Simulation summary

| Formula | Symmetry | Case | Method | Hole effective mass (harmonic mean over directions) [m0] |
|---|---|---|---|---|
| LaGaH4F2 | I4/mmm | on the lattice of LuGaH4F2 | EV93 | 0.532 |